Simulation summary

Crystal	Case	Theory	Remark	Result
decomposition of surface-bound HCOOH to surface-bound HCOO and H on Rh(111) with 3.0 coadsorbed PF$_{3}$ per nm²	lateral cell area: 1.01 nm²	rev-vdW-DF2	this method missed its lab check on clean surfaces' barriers	E$_{TS}$ − E$_{IS}$, with the adsorbed reactant as initial state 0.44 eV; reverse activation barrier from the separately adsorbed products 1.03 eV
reaction Ir(EtCp)(chd)* → Ir(cyclo[C(CHCH3)CHCHCHCH])(chd)* + H* on Ir(211) precovered with 7.7 NH per nm²	1.82 nm² cell, chd: 1,3-cyclohexadiene	RPBE//rev-vdW-DF2	an adsorbate's ring lies on the surface, and has nearly left its metal; the reactant is unbound in this method, so this means little	E$_{TS}$ − E$_{IS}$, with the adsorbed reactant as initial state 1.19 eV
reaction Ru(PhEt)(chd)* → Ru(cyclo[CH2CHCHCHCHCH])(PhEt)* + H* on Ru(10-15) precovered with 5.9 O per nm²	1.69 nm² cell, PhEt: ethylbenzene, chd: 1,3-cyclohexadiene	rev-vdW-DF2	this method missed its lab check on clean surfaces' barriers; a bond is so stretched that an adsorbate may be little more than its pieces; the layer rearranges into a higher form than its reference, and a lower one may exist; the search may have missed a lower arrangement of the layer	E$_{TS}$ − E$_{IS}$, with the adsorbed reactant as initial state 0.13 eV
the reaction AlH(CH3)2* → AlH(CH3)* + CH3* on Al/Ir-terminated IrAl(110) precovered with 9.8 F per nm²	1.02 nm² cell	optB88-vdW//rev-vdW-DF2	the same calculation in rev-vdW-DF2 missed its lab check on clean surfaces' barriers; the surface itself rearranges; the layer rearranges into a higher form than its reference, and a lower one may exist; an adsorbed state may be short-lived; it may split as it lands; the layer has a lower arrangement that the search missed; the saddle has no imaginary mode on a rigid slab; the search may have missed a lower arrangement of the layer; may include a further rebuilding of the surface	E$_{TS}$ − E$_{IS}$, with the adsorbed reactant as initial state 0.21 eV
reaction AlH(N(CH3)3)* → AlH* + N(CH3)3* on Al/Cu-terminated η2-CuAl(001) (axes b < c < a)	-	optB88-vdW//rev-vdW-DF2	the same calculation in rev-vdW-DF2 missed its lab check	E$_{TS}$ − E$_{IS}$, with the adsorbed reactant as initial state 0.69 eV
the reaction Ni(CH2CHCH2)2* → Ni(CH2CHCH2)(CH2CHCH)* + H* on Al/Ni-terminated NiAl(110) precovered with 10.7 H per nm²	0.94 nm² cell	r2SCAN+rVV10//rev-vdW-DF2	the same calculation in rev-vdW-DF2 missed its lab check on clean surfaces' barriers; the layer rearranges into a higher form than its reference, and a lower one may exist	E$_{TS}$ − E$_{IS}$, with the adsorbed reactant as initial state 1.36 eV; saddle-point energy with respect to the gaseous reactant 0.58 eV; transition-state destabilization relative to the clean surface, both energies referenced to the gas (positive = less stable) 1.10 eV
the reaction SiH(CH3)3* → Si(CH3)3* + H* on Mo(110) precovered with 5.3 I per nm²	1.12 nm² cell	RPBE//rev-vdW-DF2	the reactant is unbound in this method, so this means little	E$_{TS}$ − E$_{IS}$, with the adsorbed reactant as initial state 1.73 eV
dissociation of adsorbed Ni(CH$_{2}$CHCH$_{2}$)$_{2}$ into Ni(CH$_{2}$CHCH$_{2}$)(CH$_{2}$CCH$_{2}$)* and H* on Ni-terminated δ-Ni$_{2}$Si(100) (lattice parameters b < a < c) bearing 4.8 I atoms per nm²	lateral cell area: 1.05 nm²	r2SCAN+rVV10//rev-vdW-DF2	the same calculation in rev-vdW-DF2 missed its lab check on clean surfaces' barriers; close to its periodic image, so may depend on the cell's size; the barrier may be too high, as the path starts above the reactants' lowest state; the layer rearranges into a higher form than its reference, and a lower one may exist	E$_{TS}$ − E$_{IS}$, with the adsorbed reactant as initial state 1.46 eV
reaction Si3H8* → SiH3SiH2SiH2* + H* on Si-terminated CoSi2(111) precovered with 2.7 Me-amd per nm²	1.49 nm² cell, Me-amd: N,N'-dimethylacetamidinate	RPBE//rev-vdW-DF2	the layer has a lower arrangement that the search missed; the reactant is unbound in this method, so this means little	E$_{TS}$ − E$_{IS}$, with the adsorbed reactant as initial state 1.65 eV
the reaction HfF4* → HfF3* + F* on Si-terminated HfSi(210) (axes b < c < a)	-	optB88-vdW//rev-vdW-DF2	the same calculation in rev-vdW-DF2 missed its lab check	E$_{TS}$ − E$_{IS}$, with the adsorbed reactant as initial state 0.82 eV; saddle-point energy with respect to the gaseous reactant -1.53 eV
dissociation of adsorbed Ni(CH$_{2}$CHCH$_{2}$)$_{2}$ into adsorbed Ni(CH$_{2}$CHCH$_{2}$)(CH$_{2}$CHCH) and H on Ni/Si-terminated NiSi(111) with 5.2 preadsorbed Cl atoms per nm²	lateral cell area: 1.16 nm²	r2SCAN+rVV10//rev-vdW-DF2	the same calculation in rev-vdW-DF2 missed its lab check on clean surfaces' barriers; the layer rearranges into a higher form than its reference, and a lower one may exist; the barrier may be too high, as the path starts above the reactants' lowest state; the search may have missed a lower arrangement of the layer	E$_{TS}$ − E$_{IS}$, with the adsorbed reactant as initial state 1.26 eV
reaction Sc(Me-amd)3* → Sc(CH3NC(CH3)NCH2)(Me-amd)2* + H* on Al/Sc-terminated Al3Sc(111) precovered with 2.0 Me-amd per nm²	2.03 nm² cell, Me-amd: N,N'-dimethylacetamidinate	rev-vdW-DF2	this method missed its lab check on clean surfaces' barriers; the layer rearranges into a higher form than its reference, and a lower one may exist	E$_{TS}$ − E$_{IS}$, with the adsorbed reactant as initial state 1.01 eV
splitting of surface-bound HN(CH$_{3}$)$_{2}$ into surface-bound N(CH$_{3}$)$_{2}$ and one hydrogen adatom on the molybdenum/silicon-terminated (110) face of tetragonal MoSi$_{2}$	-	r2SCAN+rVV10//rev-vdW-DF2	the same calculation in rev-vdW-DF2 missed its lab check	E$_{TS}$ − E$_{IS}$, with the adsorbed reactant as initial state 1.47 eV; saddle-point energy with respect to the gaseous reactant 0.04 eV
Al(C$_{2}$H$_{5}$)$_{2}$F(ads) → Al(C$_{2}$H$_{5}$)F(ads) + C$_{2}$H$_{5}$(ads) on Al-terminated ZrAl3-type ZrAl$_{3}$(110)	-	optB88-vdW//rev-vdW-DF2	the same calculation in rev-vdW-DF2 missed its lab check	E$_{TS}$ − E$_{IS}$, with the adsorbed reactant as initial state 0.00 eV; saddle-point energy with respect to the gaseous reactant -1.69 eV
SiH$_{3}$SiH$_{2}$SiH$_{2}$* → SiH$_{3}$SiH$_{2}$* + SiH$_{2}$* step on the ScSi(010) slab with Sc and Si in its terminating layer (bulk axis order c < a < b)	-	rev-vdW-DF2	this method missed its lab check; an adsorbate has partly split	E$_{TS}$ − E$_{IS}$, with the adsorbed reactant as initial state 0.66 eV
H elimination from adsorbed Rh(CH$_{2}$CHCH$_{2}$)(CO)$_{2}$ to adsorbed Rh(CH$_{2}$CHCH)(CO)$_{2}$ on Si-terminated RhSi(011) (MnP-type, lattice axes b < a < c) carrying 7.6 Cl/nm²	lateral cell area: 1.58 nm²	rev-vdW-DF2	this method missed its lab check on clean surfaces' barriers; the layer rearranges into a higher form than its reference, and a lower one may exist; the barrier may be too low, as DFT didn't follow the whole path	E$_{TS}$ − E$_{IS}$, with the adsorbed reactant as initial state 1.09 eV; saddle-point energy with respect to the gaseous reactant -0.15 eV; transition-state destabilization relative to the clean surface, both energies referenced to the gas (positive = less stable) 1.29 eV
dissociation of adsorbed SiH$_{3}$CH$_{3}$ into SiH$_{2}$CH$_{3}$* and H* on Si-terminated TaSi$_{2}$(10-12) bearing 7.9 CH$_{3}$ per nm²	lateral cell area: 1.53 nm²	rev-vdW-DF2	this method missed its lab check on clean surfaces' barriers; the surface itself rearranges; the layer rearranges into a lower form than its reference; an adsorbed state may be short-lived; the layer has a lower arrangement that the search missed; counts from the reactant's rearranged layer; the top may be too high, as its layer is in a higher form than the reactant's; only an estimate, as no saddle converged	E$_{TS}$ − E$_{IS}$, with the adsorbed reactant as initial state 0.23 eV
reaction AlCl3* → AlCl2* + Cl* on Al-terminated θ-CuAl2(001) precovered with 3.8 (Cp) per nm²	lateral cell area: 1.83 nm²	RPBE//rev-vdW-DF2	the surface itself rearranges; the layer rearranges into a higher form than its reference, and a lower one may exist; the search may have missed a lower arrangement of the layer; only an estimate, as no saddle converged	E$_{TS}$ − E$_{IS}$, with the adsorbed reactant as initial state 2.16 eV
reaction Hf(cyclo[CCHCHCHCH])(CH3)2(Cp)* → Hf(CH3)2(Cp)* + cyclo[CCHCHCHCH]* on Hf/N-terminated HfN(100)	-	optB88-vdW//rev-vdW-DF2	the same calculation in rev-vdW-DF2 missed its lab check; a much lower path may exist	E$_{TS}$ − E$_{IS}$, with the adsorbed reactant as initial state 2.37 eV
*AlH(CH$_{3}$)F → *Al(CH$_{3}$)F + *H on the Al/Ru-terminated RuAl(110) facet	-	optB88-vdW//rev-vdW-DF2	the same calculation in rev-vdW-DF2 missed its lab check; the top lies below the separated reactants or products	E$_{TS}$ − E$_{IS}$, with the adsorbed reactant as initial state 0.11 eV; saddle-point energy with respect to the gaseous reactant -2.61 eV
elementary step SiF$_{2}$N(CH$_{3}$)$_{2}$* + * → N(CH$_{3}$)$_{2}$* + SiF$_{2}$* on Si-terminated Mo$_{5}$Si$_{3}$(110)	-	optB88-vdW//rev-vdW-DF2	the same calculation in rev-vdW-DF2 missed its lab check	E$_{TS}$ − E$_{IS}$, with the adsorbed reactant as initial state 0.80 eV
SiCl$_{4}$* → SiCl$_{3}$* + Cl* on N-precovered, Si-terminated Mo$_{3}$Si(110) (11.8 N/nm²)	lateral cell area: 1.35 nm²	rev-vdW-DF2	this method missed its lab check on clean surfaces' barriers; the surface itself rearranges; the layer rearranges into a lower form than its reference; the layer has a lower arrangement that the search missed; counts from the reactant's rearranged layer; may include a further rebuilding of the surface	E$_{TS}$ − E$_{IS}$, with the adsorbed reactant as initial state 0.39 eV
dissociation of adsorbed AlI$_{3}$ into adsorbed AlI$_{2}$ and I on PF$_{3}$-precovered Al/Co-terminated CoAl(110) (3.3 PF$_{3}$/nm²)	lateral cell area: 0.91 nm²	optB88-vdW//rev-vdW-DF2	the same calculation in rev-vdW-DF2 missed its lab check on clean surfaces' barriers; an adsorbed state may be short-lived; the layer rearranges into a higher form than its reference, and a lower one may exist	E$_{TS}$ − E$_{IS}$, with the adsorbed reactant as initial state 0.35 eV
reaction cyclo[C(CHC)CCHCHCH]* → cyclo[C(CH)CCHCHCH]* + C* on Al-terminated Ni2Al3(10-11)	-	optB88-vdW//rev-vdW-DF2	the same calculation in rev-vdW-DF2 missed its lab check	E$_{TS}$ − E$_{IS}$, with the adsorbed reactant as initial state 1.07 eV